{"compound": "hcp Cd", "method": "PBEsol", "remark": "doubtful: the k-mesh, or the interpolation on it, may be too coarse", "average DOS within approximately ±0.2 eV of the Fermi level [states/eV per atom]": 0.214, "average band velocity magnitude at EF [10⁵ m/s]": 14.58}
{"compound": "hcp In", "method": "vdW-DF-C09", "average DOS within approximately ±0.2 eV of the Fermi level [states/eV per atom]": 0.472, "average band velocity magnitude at EF [10⁵ m/s]": 13.12}
{"compound": "C1 Si1 Ti2", "space_group": "#123", "system": "uniaxially strained by -1% along [100]", "method": "TPSS", "average DOS within approximately ±0.2 eV of the Fermi level [states/eV per atom]": 0.196, "average band velocity magnitude at EF [10⁵ m/s]": 3.589}
{"compound": "Ge2 La1 Si1 Ti1", "space_group": "#119", "method": "PBEsol", "average DOS within approximately ±0.2 eV of the Fermi level [states/eV per atom]": 0.742, "polycrystalline shear modulus in the Voigt-Reuss-Hill approximation [GPa]": 47.79, "VRH Young's modulus [GPa]": 122.1, "C11 [GPa]": 146.2, "C12 [GPa]": 90.66, "C13 [GPa]": 65.51}
{"compound": "intermetallic Y3Pd2Cu", "space_group": "#123", "method": "r2SCAN+SOC", "average DOS within approximately ±0.2 eV of the Fermi level [states/eV per atom]": 0.569}
{"compound": "Ru2Rh", "space_group": "P63/mmc", "method": "optB88-vdW", "average DOS within approximately ±0.2 eV of the Fermi level [states/eV per atom]": 0.996}
{"compound": "barium titanium nitride BaTi2N3", "space_group": "#71", "method": "LDA", "average DOS within approximately ±0.2 eV of the Fermi level [states/eV per atom]": 0.380}
{"compound": "intermetallic Co2Sn3Pb", "space_group": "#42", "system": "pressure: 4 GPa", "method": "r²SCAN", "average DOS within approximately ±0.2 eV of the Fermi level [states/eV per atom]": 0.464}
{"compound": "δ-AuSn", "space_group": "#194", "system": "under uniaxial strain of +1% in the [0001] direction, other dimensions fixed", "method": "MS2", "average DOS within approximately ±0.2 eV of the Fermi level [states/eV per atom]": 0.331, "average band velocity magnitude at EF [10⁵ m/s]": 11.53, "strain energy per atom [meV atom⁻¹]": 1.508, "axial stress under uniaxial loading (tensile positive) [GPa]": 1.808}
{"compound": "intermetallic RePd8", "space_group": "#139", "method": "vdW-DF2", "average DOS within approximately ±0.2 eV of the Fermi level [states/eV per atom]": 1.268}
{"compound": "YbPdAu4", "space_group": "F-43m", "method": "r²SCAN", "remark": "doubtful: two programs disagree under PBEsol", "average DOS within approximately ±0.2 eV of the Fermi level [states/eV per atom]": 2.251}
{"compound": "niobium boride Nb2B3", "space_group": "#44", "system": "at the lattice parameters of W2B3", "method": "HSE06", "average DOS within approximately ±0.2 eV of the Fermi level [states/eV per atom]": 0.353}
{"compound": "W3MoCo2", "space_group": "Fmm2", "method": "optB88-vdW", "average DOS within approximately ±0.2 eV of the Fermi level [states/eV per atom]": 0.924}
{"compound": "ordered TiSSe0.5Te0.5", "space_group": "#156", "method": "optB88-vdW", "average DOS within approximately ±0.2 eV of the Fermi level [states/eV per atom]": 0.430, "polycrystalline shear modulus in the Voigt-Reuss-Hill approximation [GPa]": 23.29, "VRH Young's modulus [GPa]": 57.95, "C11 [GPa]": 113.1, "C12 [GPa]": 28.59, "C13 [GPa]": 13.26}
{"compound": "ordered Mg3Si0.5Sn0.5", "space_group": "#38", "method": "PBEsol", "average DOS within approximately ±0.2 eV of the Fermi level [states/eV per atom]": 0.361}
{"compound": "intermetallic Au2AgZn", "space_group": "#123", "system": "pressure: 12 GPa", "method": "r²SCAN", "average DOS within approximately ±0.2 eV of the Fermi level [states/eV per atom]": 0.245, "average band velocity magnitude at EF [10⁵ m/s]": 11.39}